Simulation summary

At the r²SCAN level, Ba2CdTeO6 [R-3] shows a hole mass (in the ab plane) of 2.8 m_e and a hole mass (along c) of 2.6 m_e.
According to r2SCAN+rVV10, orthorhombic NbNaRb2Se4 [Fddd] has a hole mass (along a) of 1.9 m_e, a hole mass (along b) of 2.1 m_e and a hole mass (along c) of 33 m_e.
At the r2SCAN+rVV10 level, monoclinic C8H8BF2LiN2O4 [P2_1/m] shows a hole mass (at 8° from [10−1]) of 14 m_e and a hole mass (at 9° from [101]) of 42 m_e.
At the r²SCAN level, monoclinic ZnSr2TeO6 [C2/m] shows a hole mass (along b) of 1.2 m_e, a hole mass (at 3° from c) of 2.3 m_e and a hole mass (at 3° from the normal to the bc plane) of 3.4 m_e.